When Al2SiO5 [C2/c] is calculated with r2SCAN (remark: doubtful: it includes the strain energy of another functional's geometry), the formation energy is -3.17 eV/atom. Measurements on Al2SiO5 (sillimanite, Pnma) find a formation enthalpy of -2584 kJ/mol (298 K).

When Sr2MnFeO6 [P4/mmm, #123] is calculated with LDA, the density of states within about 0.2 eV of the Fermi level is 0.370 states/eV per atom, the spin polarisation near the Fermi level is 37.81 % and the largest spin moment on one atom is 2.756 μB.

When GaAl4P5 [R3m] is calculated with PET-OMat-S (machine-learned potential), the volume is 20.9 Å³/atom.

When GeSnO4 [Pmn21] is calculated with GLLB-SC, the computed band gap is 2.92 eV.